First-principles data

formula, symmetry, theory, result
Li4Ag4Cd3, "Immm, #71", "r2SCAN, with independent particles", film extinction coefficient at 193 nm 1.27; optical constant n of the film at a wavelength of 193 nm 0.73
Y3ZrO, "P4/mmm, #123", "r2SCAN, with independent particles", film extinction coefficient at 193 nm 1.56; optical constant n of the film at a wavelength of 193 nm 1.38
LaScCu2Si2, "P-3m1, #164", "r2SCAN, with independent particles", film extinction coefficient at 193 nm 2.36; optical constant n of the film at a wavelength of 193 nm 1.45; film thickness required to reach an optical density of 3 at 193 nm 46 nm
SmMgTl, P-62m, "r2SCAN, with independent particles", film extinction coefficient at 193 nm 1.99; optical constant n of the film at a wavelength of 193 nm 0.74
half-Heusler NbFeSb, -, "r2SCAN+rVV10 with the gap of HSE06, with independent particles", film extinction coefficient at 193 nm 2.67; optical constant n of the film at a wavelength of 193 nm 2.06
Mo6Fe7, R-3m, "r2SCAN, with independent particles", film extinction coefficient at 193 nm 2.58; optical constant n of the film at a wavelength of 193 nm 0.89
CuFe2V3O12, "P-1, #2", "r2SCAN+U with the gap of HSE06, with independent particles", film extinction coefficient at 193 nm 1.19; optical constant n of the film at a wavelength of 193 nm 2.06
ZnSiSb2, I-42d, "r2SCAN+rVV10 with the gap of HSE06, with independent particles", film extinction coefficient at 193 nm 2.56; optical constant n of the film at a wavelength of 193 nm 1.16
Ni2Ga2Si, "P-3m1, #164", "r2SCAN, with independent particles", film extinction coefficient at 193 nm 2.44; optical constant n of the film at a wavelength of 193 nm 1.64; film thickness required to reach an optical density of 3 at 193 nm 44 nm
Sc2GeTe4, "R-3m, #166", "r2SCAN with the gap of HSE06, with independent particles", film extinction coefficient at 193 nm 1.61; optical constant n of the film at a wavelength of 193 nm 0.90
ilmenite NiTiO3, "R-3, #148", "r2SCAN with the gap of HSE06, with independent particles", film extinction coefficient at 193 nm 1.00; optical constant n of the film at a wavelength of 193 nm 2.36; film thickness required to reach an optical density of 3 at 193 nm 104 nm
Ga2Sn3Bi2, "Pnnm, #58", "r2SCAN+rVV10, with independent particles", film extinction coefficient at 193 nm 2.05; optical constant n of the film at a wavelength of 193 nm 0.42; film thickness required to reach an optical density of 3 at 193 nm 58 nm